Relaxed structures from a DFT study of these cases:
- hydridodimethylaluminium adsorbed on a full inhibitor layer of aniline (bound by aniline → C6H6N* + ½ H2; 4.5 per nm²) on bare TiN(100)
- the reaction [C6H5N]H* + AlHMe2 → [C6H5N]AlHMe* + CH4 (AlHMe2 = hydridodimethylaluminium) at a full inhibitor layer of aniline (bound by aniline → C6H6N* + ½ H2; 4.5 per nm²) on bare TiN(100)
- the reaction AlHMe2 → C2H6Al* + H* (by C-H scission, on the surface's metal atoms; AlHMe2 = hydridodimethylaluminium) at a full inhibitor layer of aniline (bound by aniline → C6H6N* + ½ H2; 4.5 per nm²) on bare TiN(100)
- hydridodimethylaluminium adsorbed on a full inhibitor layer of aniline (bound by aniline → C6H6N* + ½ H2; 4.5 per nm²), less one molecule per cell, on bare TiN(100)
- the reaction [C6H6N]* + AlHMe2 → Me* + [C6H6N]AlHMe* (AlHMe2 = hydridodimethylaluminium) at a full inhibitor layer of aniline (bound by aniline → C6H6N* + ½ H2; 4.5 per nm²), less one molecule per cell, on bare TiN(100)
- the reaction AlHMe2 → C2H6Al* + H* (by C-H scission, on the surface's metal atoms; AlHMe2 = hydridodimethylaluminium) at a full inhibitor layer of aniline (bound by aniline → C6H6N* + ½ H2; 4.5 per nm²), less one molecule per cell, on bare TiN(100)

They can include metastable forms and reference structures, such as a clean host or a free molecule. Learned potentials proposed many of the starting structures, and made any amorphous part.

A slab (C42H42N87Ti80), relaxed in r2SCAN+rVV10 with the first 80 atoms held:
251
Lattice="13.3585 0 0 0 13.3585 0 0 0 27.5" pbc="T T F"
N 0 0 6
N 6.679 0 6
Ti 4.676 0.668 6
Ti 11.355 0.668 6
N 2.672 1.336 6
N 9.351 1.336 6
Ti 0.668 2.004 6
Ti 7.347 2.004 6
N 5.343 2.672 6
N 12.023 2.672 6
Ti 3.34 3.34 6
Ti 10.019 3.34 6
N 1.336 4.008 6
N 8.015 4.008 6
Ti 6.011 4.676 6
Ti 12.691 4.676 6
N 4.008 5.343 6
N 10.687 5.343 6
Ti 2.004 6.011 6
Ti 8.683 6.011 6
N 0 6.679 6
N 6.679 6.679 6
Ti 4.676 7.347 6
Ti 11.355 7.347 6
N 2.672 8.015 6
N 9.351 8.015 6
Ti 0.668 8.683 6
Ti 7.347 8.683 6
N 5.343 9.351 6
N 12.023 9.351 6
Ti 3.34 10.019 6
Ti 10.019 10.019 6
N 1.336 10.687 6
N 8.015 10.687 6
Ti 6.011 11.355 6
Ti 12.691 11.355 6
N 4.008 12.023 6
N 10.687 12.023 6
Ti 2.004 12.691 6
Ti 8.683 12.691 6
Ti 0 0 8.112
Ti 6.679 0 8.112
N 4.676 0.668 8.112
N 11.355 0.668 8.112
Ti 2.672 1.336 8.112
Ti 9.351 1.336 8.112
N 0.668 2.004 8.112
N 7.347 2.004 8.112
Ti 5.343 2.672 8.112
Ti 12.023 2.672 8.112
N 3.34 3.34 8.112
N 10.019 3.34 8.112
Ti 1.336 4.008 8.112
Ti 8.015 4.008 8.112
N 6.011 4.676 8.112
N 12.691 4.676 8.112
Ti 4.008 5.343 8.112
Ti 10.687 5.343 8.112
N 2.004 6.011 8.112
N 8.683 6.011 8.112
Ti 0 6.679 8.112
Ti 6.679 6.679 8.112
N 4.676 7.347 8.112
N 11.355 7.347 8.112
Ti 2.672 8.015 8.112
Ti 9.351 8.015 8.112
N 0.668 8.683 8.112
N 7.347 8.683 8.112
Ti 5.343 9.351 8.112
Ti 12.023 9.351 8.112
N 3.34 10.019 8.112
N 10.019 10.019 8.112
Ti 1.336 10.687 8.112
Ti 8.015 10.687 8.112
N 6.011 11.355 8.112
N 12.691 11.355 8.112
Ti 4.008 12.023 8.112
Ti 10.687 12.023 8.112
N 2.004 12.691 8.112
N 8.683 12.691 8.112
N 13.354 0.006 10.241
Ti 4.685 0.656 10.228
Ti 11.34 0.667 10.235
N 2.677 1.331 10.245
N 9.351 1.332 10.241
Ti 0.688 2.027 10.212
Ti 7.361 1.989 10.236
N 5.343 2.678 10.242
N 12.019 2.679 10.238
Ti 3.316 3.345 10.227
Ti 9.987 3.355 10.224
Ti 6.056 4.692 10.229
Ti 12.725 4.69 10.22
N 4.01 5.344 10.245
N 10.688 5.344 10.244
Ti 1.968 6.011 10.228
Ti 8.648 6.007 10.225
Ti 4.703 7.336 10.228
Ti 11.384 7.333 10.224
N 2.681 8.009 10.248
N 9.359 8.01 10.241
Ti 0.676 8.675 10.224
Ti 7.348 8.678 10.236
N 5.338 9.359 10.242
N 12.015 9.353 10.238
Ti 3.308 10.031 10.235
Ti 9.982 10.038 10.221
Ti 12.728 11.339 10.217
Ti 6.054 11.365 10.234
N 4.014 12.02 10.25
N 10.687 12.023 10.244
Ti 1.994 12.684 10.224
Ti 8.644 12.687 10.222
N 6.672 0.004 10.261
N 1.339 4.013 10.254
N 8.016 4.001 10.259
N 0.001 6.684 10.256
N 6.681 6.685 10.263
N 1.337 10.682 10.253
N 8.015 10.682 10.255
Ti 5.351 2.659 12.22
Ti 12.042 2.663 12.217
Ti 10.696 5.339 12.248
Ti 4.012 5.352 12.236
Ti 9.35 8.023 12.223
Ti 5.359 9.344 12.227
Ti 12.036 9.357 12.224
Ti 10.69 12.031 12.229
Ti 13.353 13.35 12.232
N 4.643 0.671 12.327
Ti 9.349 1.33 12.273
Ti 2.645 1.352 12.281
N 0.655 1.997 12.287
N 7.34 1.987 12.312
N 3.363 3.345 12.34
N 10.041 3.348 12.308
N 6.017 4.675 12.341
N 12.675 4.678 12.322
N 8.705 6.015 12.336
N 4.662 7.352 12.345
N 11.343 7.364 12.331
Ti 2.663 8.021 12.252
N 0.669 8.671 12.301
N 7.357 8.682 12.341
N 10.036 10.02 12.34
N 6.008 11.354 12.341
Ti 3.987 12.029 12.25
N 1.999 12.693 12.335
N 8.69 12.698 12.326
N 11.363 0.67 12.384
N 2.018 6.019 12.352
N 3.35 10.025 12.353
N 12.675 11.366 12.35
Ti 1.37 4.026 12.484
Ti 8.039 4 12.498
Ti 6.667 6.667 12.524
Ti 13.327 6.687 12.518
Ti 1.339 10.683 12.496
Ti 6.65 13.343 12.519
Ti 8.055 10.684 12.555
H 10.08 2.079 14.154
H 10.624 6.214 14.347
H 4.851 4.801 14.419
H 3.207 8.875 14.391
N 6.463 0.119 14.498
H 3.082 1.89 14.537
N 1.263 3.831 14.462
N 8.029 3.78 14.481
N 13.278 6.67 14.502
N 6.683 6.77 14.521
N 1.122 10.544 14.47
N 8.085 10.777 14.509
H 10.003 8.89 14.656
H 6.936 0.966 14.805
H 0.61 4.513 14.838
H 5.353 11.053 14.767
H 0.402 11.17 14.819
H 7.563 11.62 14.762
C 2.1 1.613 14.933
H 7.399 4.427 14.947
H 0.808 6.96 14.91
H 7.345 7.467 14.859
C 9.396 1.825 14.961
C 1.123 2.623 15.087
C 11.114 5.813 15.234
C 8.42 2.784 15.328
C 2.563 8.755 15.26
H 2.67 12.944 15.336
C 5.066 5.176 15.415
C 1.482 9.648 15.433
H 10.459 0.036 15.456
C 1.907 0.343 15.465
C 12.473 6.112 15.462
C 5.04 11.773 15.516
C 5.557 13.083 15.464
C 6.045 6.181 15.581
C 9.546 9.157 15.608
C 8.548 10.151 15.642
C 9.705 0.746 15.782
C 13.329 2.31 15.839
H 12.571 3.074 15.984
H 9.27 5.11 16.029
H 3.815 7.255 16.127
C 0.756 0.048 16.186
C 10.321 5.256 16.229
H 3.644 3.86 16.315
C 2.961 7.899 16.281
C 13.161 1.048 16.384
H 5.498 1.643 16.437
C 5.161 0.614 16.485
C 4.409 4.608 16.497
C 7.87 2.657 16.623
H 3.939 10.326 16.645
C 4.272 11.354 16.6
H 0.64 12.432 16.644
C 12.988 5.795 16.74
H 10.825 7.857 16.727
C 0.794 9.587 16.666
C 10.03 8.589 16.78
H 13.284 10.222 16.811
H 0.672 6.01 16.941
C 6.352 6.556 16.91
C 8.04 10.516 16.909
C 9.088 0.596 17.015
H 12.272 0.843 16.969
H 7.157 3.405 16.961
H 7.266 11.274 16.959
H 7.105 7.322 17.076
C 8.197 1.586 17.436
C 4.381 0.192 17.546
C 10.851 4.937 17.471
C 2.3 7.894 17.503
C 3.948 12.229 17.627
H 9.31 13.103 17.645
C 12.194 5.221 17.716
C 1.206 8.742 17.679
C 4.717 5.003 17.794
C 5.698 5.978 17.985
C 9.513 8.957 18.017
C 8.509 9.922 18.067
H 10.225 4.493 18.235
H 4.101 0.906 18.313
H 2.629 7.234 18.296
H 7.729 1.505 18.411
H 3.35 11.891 18.464
H 4.203 4.564 18.64
H 0.658 8.733 18.615
H 12.632 4.987 18.681
H 9.891 8.5 18.923
H 5.953 6.3 18.988
H 8.088 10.221 19.021

A slab (C42H42N87Ti80), relaxed in r2SCAN+rVV10 with the first 80 atoms held:
251
Lattice="13.3585 0 0 0 13.3585 0 0 0 27.5" pbc="T T F"
N 0 0 6
N 6.679 0 6
Ti 4.676 0.668 6
Ti 11.355 0.668 6
N 2.672 1.336 6
N 9.351 1.336 6
Ti 0.668 2.004 6
Ti 7.347 2.004 6
N 5.343 2.672 6
N 12.023 2.672 6
Ti 3.34 3.34 6
Ti 10.019 3.34 6
N 1.336 4.008 6
N 8.015 4.008 6
Ti 6.011 4.676 6
Ti 12.691 4.676 6
N 4.008 5.343 6
N 10.687 5.343 6
Ti 2.004 6.011 6
Ti 8.683 6.011 6
N 0 6.679 6
N 6.679 6.679 6
Ti 4.676 7.347 6
Ti 11.355 7.347 6
N 2.672 8.015 6
N 9.351 8.015 6
Ti 0.668 8.683 6
Ti 7.347 8.683 6
N 5.343 9.351 6
N 12.023 9.351 6
Ti 3.34 10.019 6
Ti 10.019 10.019 6
N 1.336 10.687 6
N 8.015 10.687 6
Ti 6.011 11.355 6
Ti 12.691 11.355 6
N 4.008 12.023 6
N 10.687 12.023 6
Ti 2.004 12.691 6
Ti 8.683 12.691 6
Ti 0 0 8.112
Ti 6.679 0 8.112
N 4.676 0.668 8.112
N 11.355 0.668 8.112
Ti 2.672 1.336 8.112
Ti 9.351 1.336 8.112
N 0.668 2.004 8.112
N 7.347 2.004 8.112
Ti 5.343 2.672 8.112
Ti 12.023 2.672 8.112
N 3.34 3.34 8.112
N 10.019 3.34 8.112
Ti 1.336 4.008 8.112
Ti 8.015 4.008 8.112
N 6.011 4.676 8.112
N 12.691 4.676 8.112
Ti 4.008 5.343 8.112
Ti 10.687 5.343 8.112
N 2.004 6.011 8.112
N 8.683 6.011 8.112
Ti 0 6.679 8.112
Ti 6.679 6.679 8.112
N 4.676 7.347 8.112
N 11.355 7.347 8.112
Ti 2.672 8.015 8.112
Ti 9.351 8.015 8.112
N 0.668 8.683 8.112
N 7.347 8.683 8.112
Ti 5.343 9.351 8.112
Ti 12.023 9.351 8.112
N 3.34 10.019 8.112
N 10.019 10.019 8.112
Ti 1.336 10.687 8.112
Ti 8.015 10.687 8.112
N 6.011 11.355 8.112
N 12.691 11.355 8.112
Ti 4.008 12.023 8.112
Ti 10.687 12.023 8.112
N 2.004 12.691 8.112
N 8.683 12.691 8.112
N 0 0.007 10.241
Ti 11.349 0.647 10.236
Ti 4.687 0.659 10.223
N 2.676 1.331 10.247
N 9.354 1.334 10.236
Ti 0.686 2.03 10.218
Ti 7.349 1.987 10.227
N 5.341 2.679 10.239
N 12.015 2.676 10.241
Ti 3.317 3.347 10.229
Ti 9.986 3.366 10.231
Ti 6.059 4.689 10.234
Ti 12.721 4.689 10.219
N 4.008 5.344 10.246
N 10.684 5.348 10.24
Ti 1.959 6.005 10.229
Ti 8.644 6.006 10.221
Ti 4.699 7.333 10.225
Ti 11.386 7.331 10.226
N 2.679 8.006 10.239
N 9.36 8.015 10.246
Ti 0.677 8.684 10.227
Ti 7.345 8.677 10.23
N 12.019 9.35 10.243
N 5.338 9.36 10.246
Ti 3.31 10.03 10.226
Ti 9.999 10.052 10.223
Ti 12.724 11.34 10.221
Ti 6.049 11.371 10.231
N 4.013 12.021 10.242
N 10.692 12.021 10.247
Ti 1.991 12.68 10.227
Ti 8.654 12.678 10.223
N 6.675 0.002 10.253
N 1.338 4.01 10.254
N 8.016 4 10.259
N -0.001 6.686 10.259
N 6.678 6.685 10.261
N 1.338 10.684 10.256
N 8.014 10.679 10.259
Ti 9.357 1.336 12.222
Ti 5.352 2.658 12.219
Ti 12.03 2.666 12.219
Ti 4.002 5.354 12.237
Ti 10.677 5.364 12.246
Ti 2.657 8.023 12.232
Ti 9.357 8.031 12.226
Ti 5.349 9.344 12.23
Ti 12.042 9.349 12.234
Ti 3.997 12.034 12.233
Ti 13.353 13.356 12.229
N 4.653 0.672 12.335
Ti 2.652 1.349 12.274
N 0.657 1.99 12.318
N 7.348 1.977 12.306
N 3.362 3.348 12.337
N 6.013 4.673 12.342
N 12.673 4.669 12.315
N 8.698 6.021 12.327
N 4.655 7.352 12.337
N 11.346 7.357 12.337
N 0.674 8.685 12.318
N 7.35 8.685 12.331
N 3.352 10.021 12.346
N 10.048 10.009 12.312
N 12.691 11.358 12.348
Ti 10.703 12.01 12.294
N 2.003 12.7 12.343
N 8.685 12.696 12.283
N 11.358 0.676 12.389
N 10.025 3.341 12.353
N 2.011 6.02 12.358
N 6.01 11.358 12.359
Ti 1.357 4.004 12.488
Ti 8.038 3.986 12.536
Ti 6.666 6.674 12.502
Ti 13.334 6.658 12.518
Ti 1.355 10.687 12.53
Ti 8.034 10.691 12.493
Ti 6.651 13.353 12.558
H 9.812 12.687 14.155
H 3.211 2.055 14.377
H 4.819 4.842 14.428
H 10.984 5.199 14.43
H 3.003 8.566 14.377
N 6.696 0.124 14.518
N 1.246 3.849 14.469
N 7.898 3.832 14.496
N 13.249 6.701 14.5
N 6.643 6.822 14.504
N 8.29 10.549 14.478
N 1.323 10.688 14.518
H 10.189 2.435 14.614
H 4.795 11.564 14.654
H 7.299 0.889 14.816
H 7.087 4.372 14.788
H 7.342 7.48 14.838
H 0.627 4.555 14.866
H 0.713 7.153 14.899
H 0.784 11.464 14.893
C 10.212 11.969 14.87
C 2.389 1.788 15.044
H 7.634 9.973 14.999
C 11.046 5.939 15.233
C 1.37 2.748 15.266
C 2.543 8.742 15.348
C 9.355 10.906 15.251
H 11.904 13.196 15.344
C 4.999 5.265 15.412
C 12.245 6.652 15.437
C 9.626 2.463 15.543
C 1.738 9.882 15.543
C 8.407 3.166 15.586
C 5.964 6.287 15.565
C 5.382 11.702 15.559
C 6.382 12.692 15.603
C 11.3 12.348 15.654
H 3.34 13.335 15.692
C 2.517 0.665 15.856
H 9.094 5.449 15.948
C 10.007 5.988 16.154
H 3.518 7.05 16.202
C 0.491 2.513 16.346
H 3.609 3.931 16.338
C 2.907 7.917 16.403
H 13.066 3.238 16.547
C 4.34 4.714 16.504
C 9.658 10.252 16.465
H 11.13 1.422 16.645
H 4.36 10.126 16.584
C 5.133 10.881 16.65
C 10.172 1.92 16.699
C 12.383 7.321 16.671
C 7.741 3.235 16.831
H 9.026 9.432 16.792
C 11.564 11.7 16.846
C 7.087 12.843 16.812
H 7.866 0.236 16.869
C 1.633 0.45 16.905
H 6.793 3.756 16.887
C 6.221 6.72 16.886
H 13.309 7.847 16.873
C 1.374 10.165 16.877
H 6.95 7.51 17.039
C 0.627 1.389 17.143
H 0.766 11.039 17.058
C 10.726 10.653 17.242
C 10.156 6.681 17.349
H 12.377 12.026 17.481
C 11.369 7.316 17.609
H 1.763 12.954 17.556
C 2.518 8.21 17.704
C 4.616 5.154 17.792
C 5.862 11.028 17.827
C 9.521 2.025 17.921
C 1.764 9.359 17.93
C 6.831 12.025 17.899
H 13.302 1.249 17.975
C 8.293 2.681 17.971
C 5.564 6.163 17.968
H 9.355 6.684 18.078
H 10.917 10.142 18.178
H 2.812 7.56 18.518
H 4.104 4.721 18.642
H 11.525 7.821 18.556
H 5.66 10.384 18.675
H 9.96 1.6 18.815
H 7.409 12.161 18.807
H 7.756 2.763 18.909
H 1.463 9.622 18.939
H 5.791 6.524 18.965

A slab (AlC44H49N87Ti80), relaxed in r2SCAN+rVV10 with the first 80 atoms held:
261
Lattice="13.3585 0 0 0 13.3585 0 0 0 27.5" pbc="T T F"
N 0 0 6
N 6.679 0 6
Ti 4.676 0.668 6
Ti 11.355 0.668 6
N 2.672 1.336 6
N 9.351 1.336 6
Ti 0.668 2.004 6
Ti 7.347 2.004 6
N 5.343 2.672 6
N 12.023 2.672 6
Ti 3.34 3.34 6
Ti 10.019 3.34 6
N 1.336 4.008 6
N 8.015 4.008 6
Ti 6.011 4.676 6
Ti 12.691 4.676 6
N 4.008 5.343 6
N 10.687 5.343 6
Ti 2.004 6.011 6
Ti 8.683 6.011 6
N 0 6.679 6
N 6.679 6.679 6
Ti 4.676 7.347 6
Ti 11.355 7.347 6
N 2.672 8.015 6
N 9.351 8.015 6
Ti 0.668 8.683 6
Ti 7.347 8.683 6
N 5.343 9.351 6
N 12.023 9.351 6
Ti 3.34 10.019 6
Ti 10.019 10.019 6
N 1.336 10.687 6
N 8.015 10.687 6
Ti 6.011 11.355 6
Ti 12.691 11.355 6
N 4.008 12.023 6
N 10.687 12.023 6
Ti 2.004 12.691 6
Ti 8.683 12.691 6
Ti 0 0 8.112
Ti 6.679 0 8.112
N 4.676 0.668 8.112
N 11.355 0.668 8.112
Ti 2.672 1.336 8.112
Ti 9.351 1.336 8.112
N 0.668 2.004 8.112
N 7.347 2.004 8.112
Ti 5.343 2.672 8.112
Ti 12.023 2.672 8.112
N 3.34 3.34 8.112
N 10.019 3.34 8.112
Ti 1.336 4.008 8.112
Ti 8.015 4.008 8.112
N 6.011 4.676 8.112
N 12.691 4.676 8.112
Ti 4.008 5.343 8.112
Ti 10.687 5.343 8.112
N 2.004 6.011 8.112
N 8.683 6.011 8.112
Ti 0 6.679 8.112
Ti 6.679 6.679 8.112
N 4.676 7.347 8.112
N 11.355 7.347 8.112
Ti 2.672 8.015 8.112
Ti 9.351 8.015 8.112
N 0.668 8.683 8.112
N 7.347 8.683 8.112
Ti 5.343 9.351 8.112
Ti 12.023 9.351 8.112
N 3.34 10.019 8.112
N 10.019 10.019 8.112
Ti 1.336 10.687 8.112
Ti 8.015 10.687 8.112
N 6.011 11.355 8.112
N 12.691 11.355 8.112
Ti 4.008 12.023 8.112
Ti 10.687 12.023 8.112
N 2.004 12.691 8.112
N 8.683 12.691 8.112
N 13.357 0.006 10.234
Ti 11.345 0.669 10.224
N 2.674 1.332 10.246
N 9.344 1.335 10.235
Ti 0.688 2.04 10.23
N 12.015 2.68 10.237
Ti 3.336 3.336 10.241
Ti 9.989 3.355 10.22
Ti 6.046 4.677 10.236
Ti 12.72 4.691 10.22
N 4.005 5.343 10.249
N 10.683 5.347 10.247
Ti 1.956 5.99 10.224
Ti 8.635 6.001 10.221
Ti 4.706 7.333 10.214
Ti 11.389 7.333 10.216
N 2.679 8.005 10.24
N 9.361 8.006 10.232
Ti 0.672 8.674 10.218
Ti 7.352 8.685 10.222
N 12.018 9.349 10.236
N 5.336 9.351 10.239
Ti 3.31 10.042 10.226
Ti 9.995 10.033 10.205
N 8.018 10.682 10.248
Ti 12.728 11.334 10.22
Ti 6.037 11.357 10.237
N 4.017 12.023 10.229
N 10.692 12.023 10.236
Ti 2.008 12.679 10.222
Ti 8.654 12.68 10.216
N 6.676 0.004 10.268
Ti 4.678 0.662 10.256
Ti 7.336 2.015 10.263
N 5.339 2.675 10.272
N 1.338 4.01 10.256
N 8.014 4.004 10.262
N 0.001 6.683 10.258
N 6.677 6.684 10.265
N 1.336 10.68 10.25
Ti 9.355 1.354 12.235
Ti 12.025 2.66 12.223
Ti 3.992 5.351 12.228
Ti 10.689 5.35 12.235
Ti 2.672 8.028 12.223
Ti 9.358 8.017 12.211
Ti 5.365 9.347 12.227
Ti 12.029 9.353 12.227
Ti 10.681 12.033 12.221
Ti 13.34 13.341 12.213
N 4.662 0.667 12.316
Ti 2.592 1.363 12.292
N 3.33 3.348 12.31
N 10.04 3.34 12.333
N 12.666 4.69 12.324
N 8.7 6.027 12.326
N 4.65 7.348 12.33
N 11.33 7.348 12.323
N 0.674 8.679 12.3
N 7.367 8.694 12.312
N 10.052 10.002 12.305
N 6.028 11.322 12.335
Ti 3.973 11.953 12.308
N 1.985 12.688 12.298
N 8.698 12.697 12.335
N 11.354 0.668 12.387
N 0.646 2.008 12.355
N 7.357 2.003 12.366
Ti 5.376 2.707 12.368
N 6.004 4.697 12.374
N 2.019 6.011 12.35
N 3.338 10.005 12.37
N 12.675 11.362 12.354
Ti 6.743 13.266 12.382
Ti 8.061 4.024 12.525
Ti 6.652 6.696 12.521
Ti 13.336 6.699 12.539
Ti 1.325 10.677 12.531
Ti 8.072 10.652 12.523
Ti 1.316 4.02 12.555
H 4.17 12.261 14.079
Al 4.586 0.635 14.233
H 2.018 1.624 14.448
H 9.617 1.849 14.41
N 1.295 4.102 14.528
N 8.137 4.092 14.509
N 13.321 7.003 14.484
N 6.697 7.078 14.492
H 9.42 8.301 14.51
N 1.161 10.715 14.508
N 8.329 10.78 14.465
N 6.413 0.044 14.596
H 13.014 1.976 14.597
H 5.961 3.247 14.585
H 11.7 4.867 14.598
H 2.993 8.748 14.553
C 5.08 2.604 14.703
H 0.544 7.796 14.746
H 7.321 7.857 14.68
H 6.957 0.88 14.812
H 4.185 3.221 14.797
H 1.742 4.974 14.809
H 7.749 4.971 14.848
H 4.924 5.149 14.759
H 0.47 11.401 14.797
H 7.975 11.689 14.752
C 2.715 0.886 14.874
H 5.597 10.845 15.012
H 2.175 13.303 14.984
C 9.198 2.083 15.386
C 11.855 5.374 15.547
C 9.416 8.837 15.459
C 2.592 9.027 15.526
C 8.887 10.138 15.54
C 13.348 2.324 15.57
C 8.465 3.275 15.556
C 0.84 3.442 15.647
C 12.72 6.48 15.605
C 1.68 10.097 15.617
H 5.252 2.202 15.713
C 5.184 5.627 15.696
C 6.117 6.675 15.669
C 6.203 12.731 15.843
H 2.848 1.32 15.874
C 5.74 11.411 15.921
H 10.122 0.376 16.279
C 9.559 1.284 16.461
H 10.25 7.158 16.478
H 3.715 7.526 16.544
H 12.346 0.75 16.608
H 10.696 3.947 16.634
C 9.893 8.173 16.577
C 12.982 1.622 16.706
C 11.312 4.832 16.702
C 3.033 8.357 16.656
C 8.916 10.758 16.808
C 8.101 3.608 16.882
C 1.233 3.861 16.932
H 3.988 4.307 16.877
C 4.669 5.149 16.892
C 12.989 7.032 16.874
C 6.465 7.269 16.903
H 0.284 7.893 16.941
H 7.173 8.09 16.913
C 1.289 10.494 16.914
H 8.509 11.759 16.907
C 6.39 0.084 17.036
H 6.75 1.106 16.993
H 1.828 4.764 17.026
H 0.603 11.33 17.016
H 7.537 4.52 17.052
H 5.132 9.809 17.192
C 5.487 10.83 17.155
C 9.219 1.649 17.758
C 9.887 8.795 17.82
C 11.593 5.385 17.947
C 2.619 8.752 17.923
C 9.403 10.096 17.92
C 0.057 2.024 17.964
C 8.487 2.82 17.952
C 12.438 6.488 18.02
C 1.756 9.838 18.04
C 0.851 3.163 18.064
C 5.035 5.73 18.101
C 5.929 6.801 18.09
C 5.683 11.541 18.333
C 6.14 12.851 18.266
H 9.508 1.028 18.596
H 10.256 8.267 18.689
H 13.125 1.472 18.85
H 11.173 4.943 18.843
H 2.974 8.223 18.8
H 9.388 10.6 18.88
H 8.207 3.124 18.954
H 1.168 3.52 19.037
H 4.633 5.354 19.034
H 12.676 6.934 18.98
H 6.221 7.275 19.021
H 1.432 10.175 19.018
H 6.302 0.067 19.172
H 5.481 11.075 19.29
